the gas-phase dissociation ZrEtCl → ZrCl + C2H5 / r2SCAN-D4//ωB97X-D3(BJ) (remark: not checked against measurements; a ground state's spin is unsure) / D_0 2.78 eV